{"compound": "B19 TiAu(100) slab", "space_group": "Pmma", "system": "terminated by TiAu over TiAu", "method": "r²SCAN", "work function [eV]": 4.4}
{"compound": "B20 RuGe(100) slab", "space_group": "P2_13", "system": "terminated by Ru over Ge", "method": "r²SCAN", "work function [eV]": 4.6}
{"compound": "SrCu9Sn4(110) slab", "space_group": "I4/mcm", "system": "terminated by Sr over Sn", "method": "r²SCAN", "work function [eV]": 2.6}
{"compound": "Ge2SbTe4(001) slab", "space_group": "C2/m", "system": "terminated by Ge over Te", "method": "r²SCAN+rVV10", "work function [eV]": 4.8}
{"compound": "GdPdZn(0001) slab", "space_group": "P-62m", "system": "terminated by Pd2Zn3 over Gd3Pd", "method": "r²SCAN", "work function [eV]": 4.1}
{"compound": "TiTaGe2Sb2(101) slab", "space_group": "P4mm", "system": "terminated by a half-occupied layer of Sb over Ge", "method": "r²SCAN", "work function [eV]": 4.6}
{"compound": "Y4Ag3Au(001) slab", "space_group": "P4/mmm", "system": "terminated by Ag over Y, Ag, Y and Ag", "method": "r²SCAN", "work function [eV]": 4.0}
{"compound": "TbFe4P12(211) slab", "space_group": "Im-3", "system": "terminated by P over FeP2 (out of Fe2P2) and P", "method": "r²SCAN", "work function [eV]": 4.8}
{"compound": "Ag2GaSbTe4(111) slab", "space_group": "Fmm2", "system": "terminated by Ag over Te", "method": "r²SCAN+rVV10", "work function [eV]": 4.2}
{"compound": "LaIr2GaP(001) slab", "space_group": "P4/nmm", "system": "terminated by P over 2 Ir", "method": "r²SCAN", "work function [eV]": 4.7}
{"compound": "Mg9InBi2(001) slab", "space_group": "P4/mmm", "system": "terminated by 2 Mg over MgIn", "method": "r²SCAN", "work function [eV]": 3.8}
{"compound": "δ-molybdenum mononitride(0001) slab", "space_group": "P6_3mc", "system": "terminated by a half-occupied layer of N over 4 Mo", "method": "r²SCAN", "work function [eV]": 5.3, "experiment": "MoN (phase not stated): work function = 5.33 eV (capacitor top electrode material)"}
{"compound": "Zr3Al2O(110) slab", "space_group": "P4_132", "system": "terminated by a half-occupied layer of Zr2O2 over Zr", "method": "r²SCAN", "work function [eV]": 3.3}
{"compound": "MgZnRhO4(011) slab", "space_group": "Imma", "system": "terminated by Rh over Zn", "method": "r²SCAN", "work function [eV]": 3.6}
{"compound": "Ni7Ge4(141) slab", "space_group": "Imm2", "system": "terminated by NiGe2 over 4 Ni", "method": "r²SCAN", "work function [eV]": 4.8}
{"compound": "BaSrAuGe2Si", "space_group": "Fmmm", "system": "(111) surface, ending in AuGe over BaSr", "method": "r²SCAN", "work function [eV]": 3.0}
{"compound": "kesterite copper zinc germanium selenide(102) slab", "system": "terminated by Cu2ZnGeSe4 over Cu2ZnGeSe4", "method": "r²SCAN", "work function [eV]": 5.3}
{"compound": "Y3Cu4Sn4(001) slab", "space_group": "Immm", "system": "terminated by Y over 2 Cu", "method": "r²SCAN", "work function [eV]": 2.9}
{"compound": "SrCu3Ru4O12(110) slab", "space_group": "Im-3", "system": "terminated by a half-occupied layer of O over 2 O and O", "method": "r²SCAN", "work function [eV]": 6.0}
{"compound": "YPd5Al2", "space_group": "I4/mmm", "system": "(101) surface, ending in half a plane of Pd over Pd and Al", "method": "r²SCAN", "work function [eV]": 4.4}
{"compound": "L12 TiPd3", "space_group": "Pm-3m", "system": "(110) surface, ending in 2 Pd over TiPd", "method": "r²SCAN", "work function [eV]": 4.3}
{"compound": "ScMgPt2Ga4(102) slab", "space_group": "Amm2", "system": "terminated by Mg over Ga", "method": "r²SCAN", "work function [eV]": 4.1}
{"compound": "beta-ZrPt(100) slab", "system": "terminated by a half-occupied layer of Pt over Zr", "method": "r²SCAN", "work function [eV]": 4.5}
{"compound": "cubic rhodium silicide(210) slab", "space_group": "P2_13", "system": "terminated by Si over Si", "method": "r²SCAN", "work function [eV]": 4.9}